Simulation summary

Calculations on Hf6C5 (C2/m) with r2SCAN+rVV10 yield a ratio of the second-greatest to the greatest of the three principal plasma energies of 0.92, a share of sunlight that a flat surface absorbs of 53 %, a transmittance of daylight through a film 10 nm thick of 30 %, a plasmonic quality −ε1/ε2 at 633 nm of 0.00, a reflectance at 633 nm of 43 % and a contrast of the reflectance between polarisations at 633 nm of 3 points. Calculations on InVO4 (Cmcm) with r²SCAN yield an electronic permittivity by r2SCAN of 3.86. Calculations on Ba5Bi3O (Pnma) (gap: HSE06, wavelength: 248, period: 100, width: 30, height: 150) with r2SCAN+rVV10, with independent particles yield a film's refractive index n at 248 nm of 1.60 and a film's extinction coefficient k at 248 nm of 1.80. With r²SCAN, we obtain for the (112) surface of V5Ge3 (I4/mcm) a surface energy of 1.9 J/m². Calculations on CaY2Te4 (P2/m) with HSE yield a computed band gap of 1.2 eV. With Meep, on r2SCAN, we obtain for Ru2FeSi (Fm-3m) a wire-grid extinction ratio at 365 nm of 34.8 dB and a wire-grid transmittance at 365 nm of 67 %. Calculations on MgCd3S4 (P-43m) with r2SCAN+rVV10 yield a hydrostatic piezoelectric coefficient of 0.0 pC/N, a largest piezoelectric shear coefficient of 13.1 pC/N and a largest coupling of a shear thickness vibration of 5.82 %. Calculations on C4N4Te (P212121) with r²SCAN yield a highest vibration at Γ, without the longitudinal shift of 2287 cm⁻¹, a strongest Raman line between 120 and 400 cm⁻¹ of 324 cm⁻¹, a scattering efficiency of the strongest Raman line between 120 and 400 cm⁻¹ of 308.6 10⁻⁹ per cm and steradian, a share of the strongest Raman line between 120 and 400 cm⁻¹ in the spectrum's area of 7 % and a scattering efficiency of all the Raman lines between 120 and 400 cm⁻¹, longitudinal ones aside of 604.5 10⁻⁹ per cm and steradian. Calculations on Zn3BeTe4 (P-43m) (element: Te) with PBEsol, harmonic yield a lowest optical phonon at Γ (negative if imaginary) by PBEsol of 55 cm⁻¹, a highest phonon at Γ without the LO shift by PBEsol of 427 cm⁻¹, a lowest phonon among the waves that double the cell (negative if imaginary) by PBEsol of 44 cm⁻¹, a most imaginary phonon (negative, or 0 if there is none) by PBEsol of 0 cm⁻¹, a top of the phonon spectrum by PBEsol of 435 cm⁻¹ and a mean phonon frequency by PBEsol of 162 cm⁻¹. With r²SCAN, we obtain for Fe8Al2Si (C2/m) a formation energy of -0.2 eV per atom. Calculations on CuZn2AlS4 (I-4) with r2SCAN, Reuss's bound at 300 K yield a Reuss bulk modulus at 300 K by r2SCAN of 80.5 GPa. Calculations on Sr3Al2As4 (C2/c) with r²SCAN yield a computed band gap of 1.5 eV. Calculations on AgIn3Se5 (P1) (temperature: 300) with Boltzmann equation in PET-MAD, on a structure that the potential relaxed and DFT didn't yield a mean lattice thermal conductivity at 300 K by the Boltzmann equation in a learned potential of 1.42 W/(m K), a lattice thermal conductivity in its best direction at 300 K by the Boltzmann equation in a learned potential of 1.74 W/(m K), a lattice thermal conductivity in its worst direction at 300 K by the Boltzmann equation in a learned potential of 1.24 W/(m K), a ratio of the best direction's lattice thermal conductivity to the worst's at 300 K by the Boltzmann equation in a learned potential of 1.40, a mean lattice thermal conductivity with one isotope of each element at 300 K by the Boltzmann equation in a learned potential of 1.43 W/(m K) and a mean width of the phonons, as a share of their frequency, at 300 K by the Boltzmann equation in a learned potential of 2.97 %. Calculations on Hf2ReZn (Fm-3m) with r²SCAN yield a bulk modulus of 170 GPa. With HSE06+D3, we obtain for La3AlSe6 (Cmc21) a computed band gap of 2.6 eV. With r²SCAN, we obtain for SrAg3F6 (Cmmm) a volume of 17 Å³ per atom.